ωB97X-D3(BJ) gives the gas-phase ligand exchange RhCl(PF3)2 + BH3 → RhH(PF3)2 + BH2Cl a ΔS of reaction at 1 bar and 298 K of 19.2 J/(mol K) and a ZPE contribution to the enthalpy of reaction of 0.5 kJ mol⁻¹.
ωB97X-D3(BJ) predicts that the gas-phase abstraction Co(tmeda)Cl2 + CH3 → Co(CH3N(CH3)CH2CHN(CH3)CH3)Cl2 + CH4 (tmeda: tetramethylethylenediamine) (remark: spin-contaminated) has a ΔS of reaction at 1 bar and 298 K of 9.3 J/(mol K) and a ZPE contribution to the enthalpy of reaction of 3.5 kJ mol⁻¹.
ωB97X-D3(BJ) gives the gas-phase reaction Al(CH3CH(CH3)O)(CH3)2 + cyclo[NHSiH2NHSiH2] → Al(cyclo[NSiH2NHSiH2])(CH3CH(CH3)O)(CH3) + CH4 (second reactant: a molecular model of a silazane ring of two Si; surface modeled: silicon nitride) (remark: a structure keeps a stray imaginary mode) a ΔS of reaction at 1 bar and 298 K of -44.0 J/(mol K) and a ZPE contribution to the enthalpy of reaction of 1.7 kJ mol⁻¹.
ωB97X-D3(BJ) gives the gas-phase ligand exchange MoO2F2 + AlH3 → MoH(O)2F + AlH2F a ΔS of reaction at 1 bar and 298 K of 20.8 J/(mol K) and a ZPE contribution to the enthalpy of reaction of 3.9 kJ mol⁻¹.
ωB97X-D3(BJ) gives the gas-phase protolysis CoCp2 + N2H4 → Co(NH2NH)Cp + CpH a ΔS of reaction at 1 bar and 298 K of 21.9 J/(mol K) and a ZPE contribution to the enthalpy of reaction of 0.5 kJ mol⁻¹.
ωB97X-D3(BJ) predicts that the reaction of Ga(C$_2$H$_5$)$_3$ with HCOOH to form Ga(C$_2$H$_5$)$_2$(HCOO) and C$_2$H$_6$ in the gas phase has a ΔS of reaction at 1 bar and 298 K of -33.3 J/(mol K) and a ZPE contribution to the enthalpy of reaction of 4.2 kJ mol⁻¹.
ωB97X-D3(BJ) gives the gas-phase ligand exchange Mo(CH2CHCH2)Cp(CO)2 + Al(CH3)3 → Mo(CH2CHCH2)(CH3)(CO)2 + Al(CH3)2Cp a ΔS of reaction at 1 bar and 298 K of 38.8 J/(mol K) and a ZPE contribution to the enthalpy of reaction of -6.8 kJ mol⁻¹.
ωB97X-D3(BJ) (ωB97X-V for some structures) predicts that the gas-phase oxidative addition MoCp(CO)(NO) + SiH4 → MoH(SiH3)Cp(CO)(NO) (remark: the bond is only partly broken in the product) has a ΔS of reaction at 1 bar and 298 K of -151.7 J/(mol K) and a ZPE contribution to the enthalpy of reaction of 8.7 kJ mol⁻¹.